BO4V2 (No. 14) by r2SCAN+U → B–O nearest-neighbor distance 1.35 Å, V–O nearest-neighbor distance 1.98 Å
BaH6Hf (No. 13) by HSE → calculated E_g 3.61 eV
CuGe2PtY (No. 119) by r²SCAN → reflection dip wavelength λ_dip 720 nm, reflectivity at the dip wavelength 47 %
Ag2GeK2Se4 (No. 70) by r2SCAN+rVV10 shifted to the HSE06 gap → refractive index n_a at 589 nm 2.62, refractive index along the b axis at 589 nm 2.60, n (E ∥ c, λ = 589 nm) 2.84
O2PdRb4 (No. 166) by r2SCAN+rVV10 → Pd–O nearest-neighbor distance 2.10 Å, Rb–O nearest-neighbor distance 2.68 Å
AlK5O22W6 (No. 5) by r²SCAN → effective electron mass in the a direction 2.5 m0, effective mass of electrons along the crystallographic b axis 2.5 m0
CaPd2Zn4 (P42/mnm) by r²SCAN → real part of the dielectric constant at a wavelength of 633 nm -6.8, ε_2 at 633 nm 15
GaInSn (No. 107) by r²SCAN → mean Bader charge on indium atoms 0.15 e, mean Bader charge on gallium atoms -0.10 e, mean Bader charge on tin atoms -0.05 e